Computed values

When the mercury telluride HgTe (F-43m, cubic) is calculated with r²SCANh, the calculated bandgap is 0.0 eV. Experimentally, it has a band gap of 0.0 eV (300 K). We ran SCAN on the Ti-Sn compound Ti2Sn (P63/mmc, hexagonal) (at 5 GPa) (remark: doubtful) and found that its electronic density of states near the Fermi level (within about 0.2 eV) is 0.402 states/eV per atom. We ran HSE06@PBE on the hafnium platinum silicide HfPtSi (F-43m, cubic) and found that its calculated bandgap is 1.5 eV. When the cesium copper aluminum chloride Cs2CuAlCl6 (P-3m1, trigonal) is calculated with PBEsol, the G_VRH is 6.88 GPa, the modulus of elasticity (Hill average) is 18.10 GPa, the c11 is 30.10 GPa, the c12 is 10.39 GPa and the c13 is 5.68 GPa. When InScNP (P3m1, trigonal) is calculated with PET-OMAD-S (machine-learned potential), the cell volume per atom is 19 Å^3/atom. We ran r²SCAN on GaSc3O6 (R3) (+0.5% biaxial strain in the (0001) plane) and found that its cell volume per atom is 11 Å^3/atom. We ran EAM (force field) on the W-Mo compound WMo2 (P-3m1, trigonal) (+1.5% uniaxial strain along [0001]) and found that its cell volume per atom is 16 Å^3/atom. When the cadmium indium aluminum oxide CdInAlO4 (Imma, orthorhombic) (+2.4% biaxial strain in the (001) plane) is calculated with vdW-DF-cx, the calculated bandgap is 1.2 eV. We ran HSE06 on MgO (P42/mnm) and found that its calculated bandgap is 5.1 eV. Measurements on MgO (NaCl type, Fm-3m) find a band gap of 8.0 eV. We ran PET-OMat-S (machine-learned potential) on ordered AlP0.25As0.75 (P-43m, cubic) (-2% uniaxial strain along [001]) and found that its strain energy per atom is 1.981 meV atom⁻¹ and its uniaxial stress σ (positive in tension) is -1.385 GPa. When the Mn-Co-Ni compound MnCoNi (P3m1, trigonal) (-3% biaxial strain in the (0001) plane) is calculated with r²SCAN (remark: doubtful), the net magnetization is 1.5 μ_B/atom. When ordered Ta0.25Nb0.75O2 (Cmmm, orthorhombic) (-0.5% uniaxial strain along [001]) is calculated with PBEsol, the maximum distance from Nb to its first-shell neighbors is 2.075 Å and the average transverse strain is 0.157 %.